{"formula": "NiPtHfO6", "sg": "P42nm", "xc": "r2SCAN+U", "volume [Å³/atom]": 11}
{"formula": "KCuPaTe3", "sg": "Cmcm", "xc": "r2SCAN+rVV10", "volume [Å³/atom]": 32}
{"formula": "BaAu5Ga2", "sg": "Immm", "xc": "DFT-r2SCAN", "volume [Å³/atom]": 21}
{"formula": "CaYPdAg", "sg": "F-43m", "xc": "DFT-r2SCAN", "volume [Å³/atom]": 23}